Computed values

Formula  Space group  Theory  Result
SrBiO(AsO4)  No. 2  r²SCAN  electron Frohlich coupling 2.88; electron polaron binding 149 meV; electron polaron mass 1.4 m_e; hole Frohlich coupling 4.19; hole polaron binding 223 meV; hole polaron mass 4.9 m_e
La4NS3Cl3  No. 186  r²SCAN  electron Frohlich coupling 4.96; electron polaron binding 203 meV; hole Frohlich coupling 3.24; hole polaron binding 128 meV; mean longitudinal polar phonon 38 meV
NdCuO2  R-3m  r²SCAN  electron Frohlich coupling 1.86; electron polaron binding 88 meV; electron polaron mass 0.93 m_e; hole Frohlich coupling 3.20; hole polaron binding 154 meV; hole polaron mass 4.3 m_e
MgCdZn2O4  No. 121  r²SCAN  electron Frohlich coupling 0.841; electron polaron binding 57 meV; electron polaron mass 0.27 m_e; hole Frohlich coupling 2.32; hole polaron binding 160 meV; hole polaron mass 2.7 m_e
K3Tm(PO4)2  No. 11  r²SCAN  electron Frohlich coupling 3.25; electron polaron binding 168 meV; electron polaron mass 1.1 m_e; mean longitudinal polar phonon 49 meV
Ba4BiAsO  No. 107  r2SCAN+rVV10 and r2SCAN  electron Frohlich coupling 1.16; electron polaron binding 23 meV; electron polaron mass 0.31 m_e; hole Frohlich coupling 1.41; hole polaron binding 28 meV; hole polaron mass 0.48 m_e
YAgO2  No. 166  r²SCAN  electron Frohlich coupling 1.45; electron polaron binding 89 meV; electron polaron mass 0.83 m_e; mean longitudinal polar phonon 60 meV
Zn2GeTe4  No. 121  r2SCAN+rVV10 and r2SCAN  electron Frohlich coupling 0.326; electron polaron binding 7.2 meV; electron polaron mass 0.47 m_e; hole Frohlich coupling 0.428; hole polaron binding 9.4 meV; mean longitudinal polar phonon 22 meV
TaOI2  No. 12  r2SCAN+rVV10 and r2SCAN  electron Frohlich coupling 1.79; electron polaron binding 68 meV; electron polaron mass 1.3 m_e; hole Frohlich coupling 2.84; hole polaron binding 126 meV; mean longitudinal polar phonon 39 meV
olivine-type Tm2ZnS4  -  r²SCAN  electron Frohlich coupling 1.67; electron polaron binding 62 meV; electron polaron mass 0.84 m_e; hole Frohlich coupling 1.69; hole polaron binding 62 meV; hole polaron mass 0.88 m_e
BaMgZn2F8  P-1  r²SCAN  electron Frohlich coupling 4.39; electron polaron binding 200 meV; electron polaron mass 1.6 m_e; hole Frohlich coupling 11.2; mean longitudinal polar phonon 43 meV
ZnSe  No. 160  r²SCAN  electron Frohlich coupling 0.382; electron polaron binding 12 meV; electron polaron mass 0.14 m_e; hole Frohlich coupling 0.892; hole polaron binding 28 meV; hole polaron mass 1.0 m_e